{"formula": "V2Ru3Zn", "sg": "P4/mmm", "case": "Au substituting for Ru (next to 6 Ru and 8 V), 1 in 12", "xc": "optPBE-vdW", "N(E) within ~0.4 eV of EF [states/eV per atom]": 0.702}
{"formula": "ordered BaSn₀.₅Si₀.₅Ge", "sg": "Pc", "xc": "DFT (r2SCAN)", "V/N [Å^3/atom]": 29.4}